{"formula": "wurtzite AlN", "sg": "P63mc, No. 186", "case": "boron dopant on an aluminum site complexed with a carbon dopant on a nitrogen site (B_Al–C_N), q = +2, point group Cs", "xc": "r2SCAN", "mean distance from B to 2 N neighbours (for the defect's B) [Å]": 1.508, "bond length C-B (at the defect) [Å]": 1.542, "net spin moment [μB]": 1}